Calculated properties

formula & system & functional & remark & binding energy of occupied level 16 counted down from the HOMO, degenerate levels counted once [eV] & binding energy of occupied level 17 counted down from the HOMO, degenerate levels counted once [eV] & binding energy of occupied level 18 counted down from the HOMO, degenerate levels counted once [eV] & binding energy of occupied level 19 counted down from the HOMO, degenerate levels counted once [eV] & binding energy of occupied level 20 counted down from the HOMO, degenerate levels counted once [eV] & binding energy of occupied level 21 counted down from the HOMO, degenerate levels counted once [eV] \\
\hline
gaseous Ge(CH2Ph)Cl3 & name: (benzyl)trichlorogermane & G0W0@ωB97X-D3(BJ)//ωB97X-D3(BJ) & not checked against measurements & 22.4 & 23.8 & 24.7 & 24.9 & 26.1 & 26.8 \\